DFT results

The reaction H2O(g) → OH* + H* (dissociative adsorption) at the two atoms of one dimer (bare C and bare C) on otherwise H-covered diamond(001)-2×1 (1.01 nm² cell) was studied in r²SCAN+rVV10 (remark: not checked against measurements), where its adsorption energy before reaction (negative if bound) equals -0.34 eV and its energy of the product relative to the separated reactants equals -3.03 eV.

The ligand transfer F* + Al(CH3)3 → CH3* + AlF(CH3)2, which hands CH3 to a top Zr atom (originally bonded to 6 F; already with 1 CH3 in place of as many F) on β-ZrF4(100) (1.54 nm² cell) was studied in RPBE//r²SCAN+rVV10 (remark: not checked against measurements; the product has a lower form), where its E_rxn, isolated reactants to isolated products equals 0.88 eV and its energy change on desorption of the gaseous product equals 0.07 eV.

Within harmonic transition-state theory on r²SCAN+rVV10//rev-vdW-DF2, the bond-breaking step (CH3)3CNH2* → CH3C(CH2)(CH3)NH2* + hydrogen adatom on ruthenium (0001) with a preadsorbed C2H5 density of 4.9 nm⁻² (simulation cell of 1.02 nm² in the surface plane) (remark: the same calculation in rev-vdW-DF2 missed its lab check on clean surfaces' barriers; the layer rearranges into a higher form than its reference, and a lower one may exist; the layer has a lower arrangement that the search missed; the search may have missed a lower arrangement of the layer; may be too fast, as any rise to the separated fragments isn't counted) is found to have a decadic logarithm of the forward rate coefficient in s⁻¹ at 200 °C of 6.1, a decadic logarithm of the forward rate coefficient in s⁻¹ at 300 °C of 7.2 and a decadic logarithm of the forward rate coefficient in s⁻¹ at 400 °C of 7.9.

the reaction Rh(acac)(cod)* → Rh(cod)* + acac* on Rh(211) precovered with 11.2 H per nm² (1.78 nm² cell, acac: acetylacetonate, cod: 1,5-cyclooctadiene) was studied in RPBE//rev-vdW-DF2 (remark: any barrier to entering the layer is left out; only an estimate, as no saddle converged; the top lies below the separated reactants or products), where its transition-state energy relative to the gas-phase reactant equals 0.89 eV.

Within PBEsol ΔSCF on r²SCAN+rVV10 geometries, a surface Al atom (bonded to 3 N, and to O of the adsorbate; 1.8 Å below the adsorbate-free surface's top heavy atom) beside reacted acetic acid (split into C2H3O2 (on Al) and H (on O)) on AlN(0001), with OH on three in four of the top Al atoms and H2O on the rest (coverage 1.00 per nm²) (remark: its lab check passed, but had no case like this; the slab has an unscreened polarization field; the surface is metastable, as it has a lower form; the slab's own field lowers the top's lines by roughly 0.55 eV against the substrate's; its calibration, in a metal, may not carry over; other products may be lower) is found to have a binding energy Eb of the aluminum 2p3/2 level with respect to the vacuum level of the surface without adsorbates (calibrated to one measured line) of 78.49 eV.

Within DD-RSH-CAM, Au at an interstitial site in B-Nb2O5 in C2/c (remark: a lower state may be missing; spin-orbit coupling matters here, and is left out; less sure for a partly filled d or f shell; an unsure finite-size correction; this method missed its lab check) is found to have a (+3/+5) charge transition level above the VBM of 1.73 eV and a (+3/+5) charge transition level below the CBM of 3.09 eV.

A surface Pt atom (bonded to 9 Pt, and to O of the adsorbate; 0.1 Å above the adsorbate-free surface's top heavy atom) beside intact adsorbed acetic acid on bare Pt(111) surface (areal coverage of 0.94 per square nanometer) was studied in r²SCAN+rVV10, where its Pt-Pt bond length (min) equals 2.80 angstrom, its longest Pt–Pt bond length equals 2.84 angstrom and its interatomic distance of the Pt-O bond (substrate to adsorbate) equals 2.16 angstrom.

diffusion of the B interstitial or interstitialcy along the Σ3 (111)[1-10] symmetric tilt grain boundary in diamond-cubic Si (net charge 0 e) was studied in r²SCAN (remark: not checked against measurements; a filled level lies in the conduction band, so the defect's own charge may not be the cell's), where its Em along [1-10] equals 0.48 eV, its Em along [11-2] equals 0.48 eV, its minimum migration barrier over directions, relative to the bulk value equals 0.21 eV and its migration barrier in the easiest direction minus the bulk's, plus the segregation energy equals -0.05 eV.